Simulation summary

clean TiN(100) surface, reaction Ru(dmbd)(CO)3 → Ru(dmbd)(CO)2* + CO* (Ru(dmbd)(CO)3 = tricarbonyl(2,3-dimethylbutadiene)ruthenium) at a full inhibitor layer of 3-hexyne (bound by hexyne → C6H9* + ½ H2; 2.8 per nm²), cell footprint 1.78 nm²
functional: rev-vdW-DF2//r2SCAN+rVV10
remark: not checked against measurements; an unconfirmed saddle
transition-state energy (relative to the separated reactants): 1.88 eV
shift of the transition-state energy by the inhibitor (inhibited less uninhibited surface, each at its best site): 2.44 eV